formula & symmetry & case & functional & remark & result \\
\hline
zinc oxide (ZnO) & - & Cu(Zn)-N(O) complex, charge -1, spin 1/2, about C3v symmetry, nucleus: Zn with 4 O at 1.95 to 1.99 Å, 3.22 Å from the atom with the most spin, mean of 6 alike & r2SCAN on HSE06 geometries & - & C_Q(⁶⁷Zn) -5.09 MHz; Voronoi atomic spin population ρ -0.001 electrons \\
rutile tin dioxide & - & Nb(Sn)-V(Sn) complex, spin-1/2 center with charge -2 and roughly C1 symmetry & PBEsol on HSE06 geometries & - & total spin population on the Nb atoms 0.00 electrons; total spin population on the O atoms 1.02 electrons; total spin population on the Sn atoms -0.02 electrons \\
splitting of surface-bound CoH(PF₃)₄ into surface-bound Co(PF₃)₄ and H on the Co/Si-terminated (100) face of CoSi already carrying 3.8 adsorbed iodine atoms per square nanometer & - & slab cell with a surface area of 1.56 nm² & harmonic transition-state theory on RPBE//rev-vdW-DF2 & the search may have missed a lower arrangement of the layer; any barrier to entering the layer is left out; may be too fast, as any rise to the separated fragments isn't counted & log10 of the reactive sticking probability at 300 °C, assuming no blocking by the layer -21.2 \\
tungsten (W) & Pm3̄n, #223 & interstitial Cl diffusion, HCl and H₂ partial pressures of 1 bar each, dilute-solution approximation, compound formation neglected & r2SCAN + harmonic transition-state theory & not checked against measurements & log10 P (permeability in atoms/m/s, T = 100 °C) -95.7; log10 P (permeability in atoms/m/s, T = 400 °C) -45.4; log10 P (permeability in atoms/m/s, T = 800 °C) -21.9 \\
Si(110) with one H on every top Si atom after H→I exchange of 0.8 per nm² & - & 1.25 nm² slab cell & HSE06//r2SCAN+rVV10 & r2SCAN+rVV10 missed its lab check on level shifts & change in vacuum level on surface modification, aligned to the potential in the slab interior 0.18 eV \\
tantalum disilicide (TaSi₂) & P6₂22, #180 & point defect Ga(Si) & PBEsol on r2SCAN geometries & not checked against measurements & defect formation energy of dissolved Ga, chemical potentials fixed by bulk Ga and bulk Si 0.45 eV \\
reaction TiI4* → TiI3* + I* on Al-terminated γ-TiAl(110) precovered with 17.5 Al per nm² & - & slab cell with a surface area of 1.37 nm² & harmonic transition-state theory on RPBE//rev-vdW-DF2 & an adsorbed state may be short-lived; it may split as it lands; may be too fast, as any rise to the separated fragments isn't counted; DFT didn't follow the whole path & 200 °C forward rate constant, log10(k/s⁻¹) 12.0; 300 °C forward rate constant, log10(k/s⁻¹) 12.1; 400 °C forward rate constant, log10(k/s⁻¹) 12.1 \\
calcium-doped InAs (F-43m) with a dopant concentration of 5.6×10²⁰ atoms/cm³ (3.12% of the indium replaced) & - & periodically repeated neutral impurity, at the pure host's r2SCAN+rVV10 lattice constants, SOC not included & LAK on r2SCAN geometries & not checked against measurements & Fermi velocity relative to that of the undoped band, corrected for supercell zone folding 0.86; Bloch character of the unfolded band at the Fermi energy 90 %; Ca character of the band at the Fermi surface 2.1 %; Fermi-surface band character from the original atom on the dopant site, before substitution 0.8 % \\
gaseous Sn(SH)2 & - & name: bis(sulfanyl)tin & binary-encounter-Bethe (BEB) theory on G0W0 levels//ωB97X-D3(BJ) & not checked against measurements & total ionisation cross section σ_ion for 70 eV electrons 13.2 Å²; total ionisation cross section σ_ion for 100 eV electrons 12.1 Å²; total ionisation cross section σ_ion for 200 eV electrons 8.73 Å²; total ionisation cross section σ_ion for 500 eV electrons 4.77 Å²; total ionisation cross section σ_ion for 1000 eV electrons 2.80 Å² \\
AlI₃(ads) → AlI₂(ads) + I(ads) on Al-terminated NiAl(100) & - & - & harmonic transition-state theory on RPBE//rev-vdW-DF2 & an adsorbate has partly split; it probably has a faster way to split & log10 of the reverse reaction rate per site in s⁻¹ at unit coverages and 300 °C 9.4 \\
hydroxylated (1̄11) surface of monoclinic HfO₂ with 2.3 terminal OH/nm² and 2.3 bridging OH/nm² & - & loss peak (mostly the O-H stretch of OH bonded to Hf) in the infrared difference spectrum (after less before, reacting groups only, field normal to the surface, 20 cm-1 line width) of the step O-H* + TaCl5 → O-TaCl4* + HCl, 1.3 nm² per periodic cell & r2SCAN+rVV10 & such values missed their lab check in r2SCAN+rVV10; the product may have lower forms & harmonic normal-mode frequency 3809 cm-1 \\
F adsorbed on clean HfN(100), coverage 19.6 nm⁻² & - & removal of one surface atom as HfF(g), 0.81 nm² slab cell & rev-vdW-DF2//r2SCAN+rVV10 & not checked against measurements; a rebuilt layer, which a real surface needn't reach; an upper bound; the slab may be too thin & removal energy at the easiest site found, with any ligands taken from the surface 7.56 eV \\
niobium disilicide (NbSi₂) & P6₂22, #180 & point defect Co(Nb) & DFT (r2SCAN) & not checked against measurements & defect formation energy of dissolved Co, chemical potentials fixed by bulk Co and bulk Nb 2.53 eV \\
4H-SiC & P63mc & vanadium (V, which isn't a vacancy) on Si's site next to interstitial H, on the quasi-cubic site of Si, net spin 1 μB at charge +1 and 2 μB at charge 0 & hybrid DFT (HSE06) & such values missed their lab check & PL band width W(0 K) for electron capture by the +1 state 0.34 eV; emission FWHM at 0 K for hole capture in charge state 0 0.32 eV \\
α-alumina & R3̄c, #167 & point defect Os(Al), spin-3/2 center with charge +2 and roughly C3 symmetry & hybrid DFT (HSE06) & - & total spin population on the Al atoms 0.06 electrons; total spin population on the O atoms 0.88 electrons; total spin population on the Os atoms 2.07 electrons \\
reaction Si₃H₈* → SiH₃SiH₂* + SiH₃* on Si-terminated CoSi₂(111) precovered with 1.8 PF₃ per nm² & - & slab cell with a surface area of 1.12 nm² & RPBE//rev-vdW-DF2 & the reactant is unbound in this method, so this means little & activation energy (E_a) relative to the adsorbed reactant state 1.15 eV \\
α-quartz germanium dioxide & - & interstitial Cu diffusion, path: the lowest for long-range travel along one line, charge +2 & DFT (PBEsol) & a rival form or path lies close; not checked against measurements & migration volume ΔV_m = ∂E_m/∂P 2.8 Å^3 \\
boron arsenide (BAs) & F4̄3m, #216 & oxygen interstitial at the As-core 90-degree Shockley partial, Burgers vector 1/6⟨112⟩, line along ⟨110⟩, glide plane (111), core structure: glide set, with the double-period reconstruction, one defect per 13.5 Å of line & HSE06 on r2SCAN geometries & not checked against measurements; includes the potential of a charged line, which depends on the cell & charge transition level ε(0/-2) at the dislocation core, relative to the bulk VBM 0.83 eV \\
interstitial H near the interface of amorphous Al2O3 on ZnO(11-20) & - & 0.8 Å into the ZnO from interface 1, bonded to 1 O at charge +1, bonded to 2 Zn at charge -1 & HISS & one site in one model; one charge is only metastable; not converged with the cell's size; its depth differs with its charge; the same calculation in HSE06 missed its lab check & trap energy E_T − E_V for the +1/0 transition, with respect to the ZnO valence band 5.79 eV; trap energy E_T − E_V for the +1/-1 transition, with respect to the ZnO valence band 3.79 eV \\
gallium zinc oxide (amorphous, 2 Ga per 1 Zn) & - & O atom (bonded to 2 Ga and 1 Zn at 1.86 to 2.01 Å), defect-free, melt-quenched sample 7 & LAK on r2SCAN geometries & such values missed their lab check; a learned potential made the glass & electric quadrupole coupling constant C_Q of the O-17 nucleus 4.36 MHz \\
hexagonal La2O3 & P-3m1 & Zr on La's site next to a vacancy of O, charge +1, on the O site with 6 La at 2.73 Å, atom: Zr with 5 O at 2.05 to 2.23 Å, part of the defect & PBEsol ΔSCF on r2SCAN geometries & such values missed their lab check, which had only other elements; less sure, as charge may have moved towards the hole & Zr 3d XPS chemical shift vs. Zr on the La site (q = +1) -0.76 eV \\
Ni₂Al₃ & P3̄m1, #164 & point defect Fᵢ, displacing one Ni atom from its lattice site & LAK + defect scattering theory & not checked against measurements; less reliable, as a host atom has left its site & isotropic average of the dilute-limit defect resistivity per at.% 28.6 μΩ cm per at.% \\
gas-phase ion-pair formation e⁻ + Zr(NH2)2(NMe2) → Zr(NH2)2⁻ + NMe2⁺ (rearranged) + e⁻ & - & - & CCSD(T)//ωB97X-D3(BJ) & not checked against measurements & E_th (thermochemical, 0 K) 9.23 eV \\
bond-breaking step N₂H₄* → NH₂NH* + hydrogen adatom on iridium (111) with a preadsorbed PF₃ density of 2.9 nm⁻² & - & slab cell with a surface area of 1.03 nm² & rev-vdW-DF2 & not checked against measurements & Δ_rE for separately adsorbed species -0.20 eV \\